Calculated properties

Compound & Space group & Method & Computed electronic band gap [eV] \\
\hline
HgCa3 & Pnma & r²SCAN & 0.00 \\